Calculated properties

Calculations on Ti3Ni3InGa2 in Amm2 with PBEsol yield a K_0 of 153 GPa.

Calculations on ScSi in Pnma (keeping the TiSi lattice) with r2SCAN yield a total EPC strength λ of 0.253 and a mean free path of electrons at 300 K of 9.604 nm.

Calculations on TeSeO6 in R-3 with LDA (remark: doubtful) yield a relative permittivity ε_r (electronic contribution, averaged over directions) of 6.123 and a static refractive index n(0) averaged over directions of 2.474.

Calculations on SrHOBr in P63mc with r2SCAN yield a volume of 20.2 A^3/atom.

With HSE06, we obtain for ordered Mg0.75Hg0.25Te in P-43m a lowest zone-center optical phonon frequency (negative if imaginary) of 35.61 cm-1.

Calculations on HgSc4As4Se in R3m with LDA (remark: doubtful: it includes the strain energy of another functional's geometry) yield a ΔE_f of -0.70 eV/atom.

With PBEsol, we obtain for ordered K1.5Rb0.5SnAs2 in Cm a volume of 33.9 A^3/atom.

With HSE06, we obtain for Gd3CuAg2O6 in C2/m a calculated E_g of 3.61 eV.